First-principles data

LDA predicts that LiNbOsGe (F-43m) has a compression modulus of 207 GPa.
PBEsol predicts that Ta2Mo3 (I4/mmm) (remark: without LO-TO splitting) has a maximum zone-center phonon frequency (no LO-TO splitting) of 264 cm⁻¹.
RPA@r²SCAN gives Sn₂TaSe₄Te₂ (P3m1) an E_form of -0.40 eV/atom.
SevenNet-0 (machine-learned potential) predicts that W2GaC (R3m) has an E_form of -0.05 eV/atom.